Q: What does DFT (PBE) give for InAl3P4 (indium aluminum phosphide) (P3m1) (under biaxial strain of +3% in the (11-20) plane, other dimensions fixed)?
A: The hole effective mass (harmonic mean over directions) is 0.330 mₑ, the E_strained − E_unstrained is 21.30 meV/atom and the ⟨σ_∥⟩ (tension positive) is 4.910 GPa.

Task: estimate the DFT (PBE) result for 4H-SiC ((11-20)-plane biaxial strain: -1%).
Answer: hole effective mass (harmonic mean over directions) 0.628 mₑ, E_strained − E_unstrained 3.646 meV/atom and ⟨σ_∥⟩ (tension positive) -5.469 GPa
Experimentally, unstrained SiC (4H, P63mc) has a hole mass of 1 m_e (300 K).

Task: estimate the PBE+D3 result for MgCdZn2O4 (magnesium cadmium zinc oxide) (Pm) (under uniaxial strain of -1% in the [001] direction).
Answer: hole effective mass (harmonic mean over directions) 0.558 mₑ

Q: What does DFT (LDA) give for Pb2Nb2O7 (lead niobium oxide) (Fd-3m) ((001)-plane biaxial strain: -1.6%) (remark: doubtful)?
A: The hole effective mass (harmonic mean over directions) is 1.576 mₑ.

Q: What does WC give for Li8PbO6 (lithium lead oxide) (R-3) (under uniaxial strain of +1.6% in the [0001] direction, other dimensions fixed) (remark: doubtful)?
A: The hole effective mass (harmonic mean over directions) is 1.576 mₑ.

Task: estimate the DFT (LDA) result for CaCdSSe (Pmm2).
Answer: hole effective mass (harmonic mean over directions) 1.706 mₑ

Task: estimate the rev-vdW-DF2 result for BaSrTi2O6 (barium strontium titanium oxide) (P4/mmm) (remark: doubtful).
Answer: hole effective mass (harmonic mean over directions) 1.136 mₑ

Task: estimate the DFT (r2SCAN) result for W2MoO9 (tungsten molybdenum oxide) (P-3m1) (remark: doubtful).
Answer: hole effective mass (harmonic mean over directions) 1.700 mₑ

Q: What does DFT (PBE) give for BaCaHf2O6 (barium calcium hafnium oxide) (P4/mmm) (remark: doubtful)?
A: The hole effective mass (harmonic mean over directions) is 1.291 mₑ.

Task: estimate the DFT (r2SCAN) result for Ag3VO4 (silver vanadium oxide) (P-1) ((001)-plane biaxial strain: +2%).
Answer: hole effective mass (harmonic mean over directions) 1.239 mₑ, E_strained − E_unstrained 1.699 meV/atom and ⟨σ_∥⟩ (tension positive) 1.068 GPa

Q: What does DFT (PBE) give for tetragonal PbTiO3 ((110)-plane biaxial strain: +2%) (remark: doubtful: it relaxed to a cell whose proportions differ from the given one's by over 8%)?
A: The hole effective mass (harmonic mean over directions) is 0.611 mₑ, the E_strained − E_unstrained is 5.468 meV/atom and the ⟨σ_∥⟩ (tension positive) is 2.958 GPa.

Q: What does r2SCAN+rVV10 give for InGaSSe (P-6m2)?
A: The hole effective mass (harmonic mean over directions) is 0.487 mₑ.